Simulation summary

## TmNa₃Si₂O₇ (P6₃)
r²SCAN results
energy spacing of the two uppermost valence bands: 0.00 eV

## LaCH (C2/m)
r²SCAN results
PDOS(E_F) of lanthanum 5d orbitals per eV per atom of La: 0.55
PDOS(E_F) of lanthanum 4f orbitals per eV per atom of La: 0.089
PDOS(E_F) of carbon 2p orbitals per eV per atom of C: 0.22
PDOS(E_F) of hydrogen 1s orbitals per eV per atom of H: 0.009

## TlCdIBr2 (P21/m)
r2SCAN+rVV10 shifted to the HSE06 gap results
optical absorption edge at 1 μm⁻¹ (direct transitions only): 3.90 eV
calculated onset–gap separation (E_onset − E_gap): 0.44 eV
optical absorption edge at 10 μm⁻¹ (direct transitions only): 4.22 eV
direct absorption coefficient at 589 nm: 0.00 per μm
photovoltaic efficiency limit of a 0.5 μm film from direct optical transitions: 0.2 %

## Sc3Ru2Al (P4/mmm)
r²SCAN results
bulk modulus: 119 GPa

## barium nickel silicide (BaNiSi) (P2₁3)
r²SCAN results
V_zz(Ba): -5.90 ×10²¹ V/m²
η_Q(Ba): 0.00
Ba NQCC (absolute value): 33.7 MHz
position of the highest-frequency peak in the barium NQR spectrum: 16.8 MHz
V_zz(Ni): 2.41 ×10²¹ V/m²
η_Q(Ni): 0.00

## cerium thorium oxide (CeTh₄O₁₀) (R3̄m)
r2SCAN shifted to the HSE06 gap results
static refractive index n(0): 2.11
ε_∞: 4.46
589 nm refractive index: 2.17
Δn (long-wavelength limit): 0.002
birefringence at 589 nm: 0.006
Abbe's number: 25

## VMnAs (P4/nmm)
r²SCAN results
logarithmic derivative of the magnetic moment with respect to volume: 0.65
K: 113 GPa

## Sc3ZrCu2 (P4/mmm)
r²SCAN results
bulk modulus: 83 GPa

## lutetium titanium oxide (Lu₂TiO₅) (Pnma)
r²SCAN results
effective mass of electrons along the crystallographic b axis: 0.89 m₀
a-axis electron effective mass: 11 m₀

## C₁₈H₃₂O₂₂Y₂ (P1̄)
r2SCAN+rVV10 results
elastic stiffness constant C24: -2.7 GPa
elastic stiffness constant C25: -3.1 GPa
elastic stiffness constant C26: -15.7 GPa
elastic stiffness constant C34: 7.0 GPa
elastic stiffness constant C35: -5.7 GPa
elastic stiffness constant C36: -11.4 GPa

## praseodymium chromium germanide (PrCrGe₃) (P6₃/mmc)
r²SCAN results
L* (CIELAB colour): 79
CIE 1976 a* coordinate: -2
CIELAB b* (+ yellow, − blue): 1
CIELAB chroma: 2

## Zr2RuSi2 (C2/m)
r²SCAN results
shear elastic modulus: 98.2 GPa
modulus of elasticity in tension: 247 GPa
Poisson ratio: 0.26
volumetric mass density: 6.65 g/cc
K: 169 GPa
A^U: 0.36

## holmium silver zirconium sulfide (HoAgZrS₄) (Imma)
r2SCAN shifted to the HSE06 gap results
static refractive index n(0): 2.68
ε_∞: 7.16
589 nm refractive index: 2.99
Δn (long-wavelength limit): 0.058
birefringence at 589 nm: 0.047
optical absorption edge at 1 μm⁻¹ (direct transitions only): 1.69 eV

## yttrium platinum silver germanide (Y₂Pt₄AgGe₃) (P4̄m2)
r²SCAN results
Bader partial charge averaged over Y sites: 1.86 e
Bader partial charge averaged over Pt sites: -1.08 e
Bader partial charge averaged over Ag sites: -0.08 e
Bader partial charge averaged over Ge sites: 0.23 e

## yttrium rhodium indium silicide (Y₃Rh₉In₃Si₂) (P6̄2m)
r²SCAN results
unscreened free-carrier plasma energy ħω_p: 3.08 eV
smallest principal Drude plasma energy ħω_p: 2.39 eV
lowest plasmon energy: 12.87 eV
LSPR quality factor −ε′/ε″ (λ = 633 nm): 0.17
solar absorptance at zero transmittance: 43 %
T_vis of a 10 nm film: 26 %

## TlSrCeCl6 (P-31c)
r2SCAN+U shifted to the HSE06 gap results
n_o(589 nm): 1.64
refractive index along the c axis at 589 nm: 1.61

## intermetallic Y₄Pd₁₅In (P4/mmm)
r²SCAN results
mean ε2 over 800–2500 nm (interband only, no Drude term): 20

## potassium zinc nickel fluoride (K₃Zn₂NiF₉) (P3̄m1)
HSE results
calculated VBM–CBM gap: 6.3 eV

## tantalum iridium indium antimonide (Ta₂Ir₂InSb) (I4̄2d)
r²SCAN results
minimum iridium–antimony bond distance d_min: 2.65 Å
minimum tantalum–iridium bond distance d_min: 2.68 Å
minimum iridium–indium bond distance d_min: 2.71 Å

## CrSbS₃ (chromium antimony trisulfide) (Pnma)
r2SCAN+rVV10 results
mean local plus induced spin moment per Cr atom: 3 μ_B

## Pt2RhSn (P4/mmm), 119Sn Mössbauer spectrum
r²SCAN results
Sn Mössbauer shift δ (w.r.t. CaSnO₃ or SnO₂): 1.45 mm/s
tin quadrupole splitting Δ: -0.30 mm/s
V_zz(Sn): 3.59 ×10²¹ V/m²
η_Q(Sn): 0.00

## Mn₂BaSi₂O₇ (C2/c)
r2SCAN+U results
Pugh's ratio B/G: 2.04
v_l: 5.17 km/s
S-wave velocity V_S: 2.81 km/s
mean sound speed: 3.14 km/s
Debye temperature: 389 K
minimum lattice thermal conductivity: 1.0 W/m·K

## FeAsO₄ (ferric arsenate) (P1̄)
r2SCAN+U shifted to the HSE06 gap results
optical absorption edge at 1 μm⁻¹ (direct transitions only): 4.25 eV
calculated onset–gap separation (E_onset − E_gap): 0.03 eV
optical absorption edge at 10 μm⁻¹ (direct transitions only): 4.45 eV
direct absorption coefficient at 589 nm: 0.00 per μm
photovoltaic efficiency limit of a 0.5 μm film from direct optical transitions: 0.0 %

## intermetallic Ba₂In₂Sn (C2/m)
r²SCAN results
V_zz(Sn): -9.31 ×10²¹ V/m²
η_Q(Sn): 0.21

## intermetallic Y₂NiIr₃Ga₄ (P4̄m2)
r²SCAN results
average atomic basin volume of yttrium from Bader analysis: 15.1 Å3
average atomic basin volume of nickel from Bader analysis: 14.6 Å3
average atomic basin volume of iridium from Bader analysis: 24.8 Å3
average atomic basin volume of gallium from Bader analysis: 13.9 Å3

## magnesium chromium protactinium oxide (MgCrPaO₆) (C2)
r²SCAN results
m_e*: 2.80 m₀

## Fr₃PuO₄(OH)₂·3H₂O (C2/c)
r2SCAN+U results
V/N: 14 A^3/atom

## cesium rubidium neptunium oxide (Cs₄RbNp₃O₁₂) (I4/mmm)
r2SCAN+U results
average atomic basin volume of cesium from Bader analysis: 30.5 Å3
average atomic basin volume of rubidium from Bader analysis: 21.9 Å3
average atomic basin volume of neptunium from Bader analysis: 14.2 Å3
average atomic basin volume of oxygen from Bader analysis: 14.7 Å3

## cubic AlLiK₂F₆ (Fm3̄m)
r²SCAN results
elastic stiffness constant C11: 80.5 GPa
elastic stiffness constant C12: 46.4 GPa
elastic stiffness constant C44: 47.7 GPa

## ZnCu₂GeSe₂S₂ (Fmm2)
r²SCAN results
elastic stiffness constant C11: 123 GPa
elastic stiffness constant C12: 35.3 GPa
elastic stiffness constant C13: 60.9 GPa
elastic stiffness constant C22: 136 GPa
elastic stiffness constant C23: 60.5 GPa
elastic stiffness constant C33: 103 GPa

## magnesium indium phosphide (MgIn₂P₂) (P6₃/mmc)
r²SCAN results
minimum indium–phosphorus bond distance d_min: 2.60 Å
minimum magnesium–phosphorus bond distance d_min: 2.77 Å

## CoZnON (P4/nmm)
r2SCAN shifted to the HSE06 gap results
n_o(589 nm): 3.00
refractive index along the c axis at 589 nm: 3.25